Computed values

compound	case	method	remark	result
bare ruthenium(0001)	reaction Ru(EtCp)2 → C14H17Ru* + H* (by C-H scission; Ru(EtCp)2 = bis(ethylcyclopentadienyl)ruthenium) at a full inhibitor layer of (tert-butyl)(dimethylamino)dimethylsilane (bound by SiMe2(tBu)(NMe2) → SiC8H20N* + ½ H2; 1.9 per nm²), 10 Pa gas pressure, 1.57 nm² cell	transition-state theory on r²SCAN+rVV10	not checked against measurements; an unconfirmed saddle; the inhibitors move aside, over an unknown barrier; with estimated vibrations	Arrhenius parameter E$_{a}$ for the rate constant from the adsorbed state at 250 °C 1.58 eV; log10 of the attempt frequency for reaction from the adsorbed state in s⁻¹ at 250 °C 12.8; log10 of the rate constant from the adsorbed state in s⁻¹ at 250 °C -2.4; log10 of the reverse rate constant in s⁻¹ at 250 °C 6.5; log10 of the reactive sticking probability at 250 °C -13.5
bare rhodium(111)	reaction [C6H5N]H* + Hf(NMe2)4 → [C6H5N]Hf(NMe2)3* + HNMe2 (Hf(NMe2)4 = tetrakis(dimethylamido)hafnium) at a full inhibitor layer of aniline (bound by aniline → C6H6N* + ½ H2; 3.0 per nm²), 10 Pa gas pressure, 0.99 nm² cell	transition-state theory on r²SCAN+rVV10	not checked against measurements; r2SCAN+rVV10's magnetism here may be an artefact; with estimated vibrations	log10 k$_{des}$ (k$_{des}$ in s⁻¹) for the gaseous product at 250 °C 10.7; log10 of the reactive sticking probability at 250 °C -7.5